Computed values

free-standing (101) slab of tetragonal (P42/nmc) Hf0.5Zr0.5O2 with 6 cation layers, indices on the 3.6×3.6×5.2 Å cell, Hf/Zr in alternate planes, no passivation, 1 Ca_Hf and 1 V_O per 45 Å² supercell, dopants in the top cation layer; PBEsol on r2SCAN+rVV10 geometries (remark: not checked against measurements; the doped film is only metastable); E_sol(Ca) per Ca, rocksalt CaO absorbed, monoclinic HfO2 expelled: -1.449 eV per Ca; doping-induced change in the vacuum level difference (dopant-side surface minus opposite surface): -0.49 eV